Computed values

cubic Al3GaP4 in P-43m, vanadium on the aluminum site, alloy with ordered site occupancies | DD-RSH-CAM (remark: this method missed its lab check on levels) | emission width at 300 K (hole capture at charge -1): 0.28 eV